Compound; Case; Theory; Remark; +3/+2 CTL referenced to the VBM of amorphous InGaZnO4 [eV]
oxygen vacancy with adjacent nitrogen substitution (2 N for 2 O) close to the interface of amorphous SiO2 on amorphous InGaZnO4 (model 2); z = 6.6 Å into amorphous InGaZnO4, with z = 0 at interface 1; TASK; "one site in one model; a metastable level in HSE06; the glass itself may hold the carrier; involves a charge at which two N have bonded as N2 or its anion; the defect moves or rebonds away from this site; includes a wider rearrangement of the stack; an unsure charge correction; the same calculation in HSE06 missed its lab check"; 0.72